compound & symmetry & method & remark & ΔE_mix vs. R3m Mg2Zn3Se4Te and R3m Mg2Cd3Se4Te [meV per atom] \\
\hline
monoclinic ordered Mg0.4Zn0.3Cd0.3Se0.8Te0.2 & Cm & DFT-r2SCAN & doubtful: it includes the strain energy of another functional's geometry & 1.200 \\